ordered Hf0.25Zr0.5Ti0.25Se2 (space group P2/m) was studied in r2SCAN+D3(BJ), where its lattice parameter along the a axis equals 6.136 Å, its b-axis lattice constant equals 3.721 Å, its c lattice constant equals 12.88 Å, its crystallographic density Dx equals 5.876 g/cc, its mean distance to the closest neighbouring atom equals 2.625 Å and its conventional unit cell angle β equals 90.04 °.
Within PBE+D3(BJ), neutral H at an interstitial site (H(i)) in SnPtS3Se (space group P3m1) (biaxial ε∥ = -0.8%, (0001) plane in the ordered lattice's basis, cell size 24 atoms) is found to have a maximum displacement of a host atom from its unrelaxed position of 0.142 Å.